Formula, Space group, Theory, Young's modulus of elasticity [GPa], Universal elastic anisotropy index
Mn2Fe7, P-3m1, r²SCAN, 150, 4.2